First-principles data

crystal, case, theory, restoring force on the molybdenum atom at t = 160.73 fs [eV/Å], restoring force on the molybdenum atom at t = 208.73 fs [eV/Å]
uncovered Mo(211) substrate, "recoil ejection of Mo from the surface, outermost molybdenum atom, bonded to 8 Mo neighbors in the surface, launched outward along the normal with 7.444 eV, 0.97 nm² surface cell at 0 K, one trajectory", r²SCAN molecular dynamics, 0.53, 0.22